First-principles data

Task: estimate the DFT-HSE06 result for Be on Al's site next to Si on Al's site in wurtzite AlN [P63mc] (charge +1, spin 1/2, about Cs symmetry, nucleus: Be with 3 N at 1.70 to 1.78 Å, part of the defect, 2.59 Å from the atom with the most spin).
Answer: principal ⁹Be hyperfine coupling smallest in magnitude 0.35 MHz, middle in absolute value of the three ⁹Be principal hyperfine couplings 2.18 MHz and ⁹Be hyperfine tensor principal value of greatest absolute size 2.29 MHz

Q: What does DFT-HSE06 give for a defect pair of an aluminum dopant on a gallium site and a beryllium dopant on a gallium site in β-gallium oxide [C2/m, No. 12] (charge +1, spin 1, on the Ga site with 4 O at a mean 1.84 Å and the Ga site with 6 O at a mean 2.00 Å, about C1 symmetry, nucleus: Be with 4 O at 1.59 to 1.80 Å, part of the defect, 1.8 Å from the atom with the most spin)?
A: The principal ⁹Be hyperfine coupling smallest in magnitude is 2.18 MHz, the middle in absolute value of the three ⁹Be principal hyperfine couplings is 2.69 MHz and the ⁹Be hyperfine tensor principal value of greatest absolute size is 4.31 MHz.